Computed values

methylated amorphous SiO2 (a model of SiOCH), with 2.8 Si-CH3 and 1.4 OH per nm², reaction OH* + OctPO3H2 → C8H18O3P* + H2O (OctPO3H2 = octylphosphonic acid), 2.90 nm² cell by rev-vdW-DF2//r2SCAN+rVV10 (remark: r2SCAN+rVV10 missed its lab check on barriers; one patch of a glass that a learned potential made; the slab may have a lower form) => transition-state energy relative to the adsorbed state 0.79 eV, ETS relative to the separated reactants -0.59 eV
Cl-terminated Si₀.₅Ge₀.₅(100)-(2×1) surface with one Cl per dimer atom, etch step (*Si)2GeCl2 + HCl(g) → (*Si)GeCl3 + *SiH (HCl breaking the Ge-Si back bond; once the site has reacted with 1 Cl2), site with one Ge atom initially bonded to two Cl (2.14, 2.24 Å) and two Si (2.37, 2.46 Å), 1.22 nm² surface cell by HSE06-D3(BJ)//r2SCAN+rVV10 (remark: r2SCAN+rVV10 missed its lab check on barriers; includes the strain of a crowded layer; one random arrangement of the alloy) => intrinsic barrier from the adsorbed state 1.52 eV, transition state energy with respect to the separated reactants 1.33 eV, reverse activation energy 2.10 eV, overall activation energy, taken as the largest climb from any state to a later one 1.52 eV
a-Si₃N₄ with 4.3 NH₂/nm² and 4.3 NH/nm², reaction N-H* + Mo(NtBu)2(NMe2)2 → N-Mo(NtBu)2(NMe2)* + HNMe2 (Mo(NtBu)2(NMe2)2 = bis(tert-butylimido)bis(dimethylamido)molybdenum), in-plane cell area 2.33 nm² by HSE06-D3(BJ)//r2SCAN+rVV10 (remark: r2SCAN+rVV10 missed its lab check on barriers; its edge-sharing tetrahedra may be unusually reactive; one patch of a glass that a learned potential made; the slab has a lower form) => transition-state energy relative to the adsorbed state 0.72 eV, ETS relative to the separated reactants -0.50 eV
Si(111):F with one F per top Si, etch step (*Si)3SiF + H(g) → (*Si)2SiHF + *Si• (H• breaking the Si-Si back bond), 1.15 nm² slab cell by r2SCAN+rVV10 (remark: this method missed its lab check on barriers; semilocal DFT tends to lower or remove radicals' barriers; the saddle may be that of another motion) => intrinsic barrier from the adsorbed state 0.01 eV, transition state energy with respect to the separated reactants -0.04 eV, overall activation energy, taken as the largest climb from any state to a later one 0.01 eV
TiN (100), bare, reaction Ru(EtCp)2 → C14H17Ru* + H* (by C-H scission, on the surface's metal atoms; Ru(EtCp)2 = bis(ethylcyclopentadienyl)ruthenium) at a full inhibitor layer of butyltrihydroxysilane (bound by Si(nBu)(OH)3 → SiC4H11O3* + ½ H2; 5.6 per nm²), in-plane cell area 1.78 nm² by optB88-vdW//r2SCAN+rVV10 (remark: not checked against measurements; a surface atom is drawn up, over an unknown barrier; from a constrained structure, not a true saddle; its electronic state is in doubt) => transition-state energy relative to the adsorbed state 8.93 eV